We ran r²SCAN on the (100) facet of Rb₄Nb₉O₁₆ (Fmm2) and found that its surface energy per unit area is 0.16 J m-2. We ran r²SCAN on the (111) facet of Ge₃Te₂O₁₂ (P2₁3) (remark: may be polar) and found that its surface energy per unit area is 0.94 J m-2. We ran r²SCAN on the (130) facet of LuHf₂ZrN₅ (Cmcm) and found that its surface energy per unit area is 1.67 J m-2. We ran r2SCAN+rVV10 on the (201̄) facet of ordered Tl₃CdBr₁.₅Cl₃.₅ (Cm) and found that its surface energy per unit area is 0.28 J m-2. We ran r²SCAN on the (010) facet of Gd₂Zr₂O₇ (Cc) and found that its surface energy per unit area is 1.22 J m-2. When the (31̄2̄1) facet of CaW₆O₁₂ (R3̄) is calculated with r²SCAN (remark: perhaps lowered by a distortion), the surface energy per unit area is 1.35 J m-2. We ran r²SCAN on the (001) surface of RuPdZnTe (P-4m2) and found that its surface energy per unit area is 0.07 J m-2. When the (100) surface of Cu4O3 (I41/amd) is calculated with r2SCAN+U+rVV10, the surface energy per unit area is 1.32 J m-2. We ran r2SCAN+rVV10 on the (100) facet of VO₂Cl (P4/n) and found that its surface energy per unit area is 0.21 J m-2. We ran r²SCAN on the (111) facet of MgNbIrZn (F4̄3m) (remark: may be polar) and found that its surface energy per unit area is 2.00 J m-2. When the (104) facet of SrCu₂Al₂ (I4/mmm) is calculated with r²SCAN, the surface energy per unit area is 1.09 J m-2. We ran r²SCAN on the (100) facet of Ni₅Be₄Si₂ (Immm) (no spin) and found that its surface energy per unit area is 2.16 J m-2. When the (010) facet of Ti₁₈O₁₇N₁₃ (Amm2) is calculated with r²SCAN, the surface energy per unit area is 1.00 J m-2. We ran r²SCAN on the (001) facet of Pt₂SnSb (Pmmn) and found that its surface energy per unit area is 0.68 J m-2. We ran r²SCAN on the (100) facet of RuAsP (P2₁/c) and found that its surface energy per unit area is 1.43 J m-2. We ran r2SCAN+rVV10 on the (10-13) surface of Tl2O (P-3m1) and found that its surface energy per unit area is 0.36 J m-2.